Calculated properties

We ran PET-OMat-S (machine-learned potential) on TiVCo$_2$Bi$_2$ (P-4m2) and found that its lowest zone-centre optic mode frequency (negative when imaginary) is 49.31 cm-1.
We ran PET-MAD-S 1.6 (machine-learned potential) on Ga$_3$AlAs$_2$Sb$_2$ (P3m1) ((11-20) plane strained biaxially by -1%) and found that its lowest zone-centre optic mode frequency (negative when imaginary) is 43.29 cm-1.
When In2O3 (Pbcn) (+4.5% biaxial strain in the (001) plane) is calculated with r2SCAN+D3(BJ)-ATM, the lowest zone-centre optic mode frequency (negative when imaginary) is 95.32 cm-1.
When ZrAuCu$_4$ (F-43m) is calculated with PET-MAD-S 1.6 (machine-learned potential), the lowest zone-centre optic mode frequency (negative when imaginary) is 100.8 cm-1.
We ran r2SCAN meta-GGA on Ti2PdCu (P4/mmm) (on the lattice of Sc2PdCu) and found that its lowest zone-centre optic mode frequency (negative when imaginary) is -36.19 cm-1.
We ran PET-OMat-S (machine-learned potential) on Sn$_4$Te$_3$Se (C2) and found that its lowest zone-centre optic mode frequency (negative when imaginary) is -49.03 cm-1.
We ran PET-MAD-S 1.6 (machine-learned potential) on SrMgZn$_2$Ge$_2$ (P-3m1) ((0001) plane strained biaxially by -2.4%) and found that its lowest zone-centre optic mode frequency (negative when imaginary) is 75.03 cm-1.
When K$_2$LiTlI$_4$ (P2/m) is calculated with r2SCAN meta-GGA, the lowest zone-centre optic mode frequency (negative when imaginary) is -90.56 cm-1, the average high-frequency dielectric constant is 3.444 and the directionally averaged long-wavelength refractive index is 1.856.
When ZnIn$_2$ (I4/mcm) is calculated with PET-OMat-S (machine-learned potential), the lowest zone-centre optic mode frequency (negative when imaginary) is 20.89 cm-1.
We ran r2SCAN meta-GGA on WAl (P4/mmm) (cell parameters taken from TiAl) and found that its lowest zone-centre optic mode frequency (negative when imaginary) is 200.5 cm-1.
We ran SevenNet-0 (machine-learned potential) on PtPdAgSb (F-43m) and found that its lowest zone-centre optic mode frequency (negative when imaginary) is 65.52 cm-1.
When IrPtSi$_2$ (Pmc2$_1$) is calculated with DFT (PBEsol), the lowest zone-centre optic mode frequency (negative when imaginary) is 63.01 cm-1, the λ is 0.293 and the mean free path l$_e$ of conduction electrons at room temperature is 10.45 nm.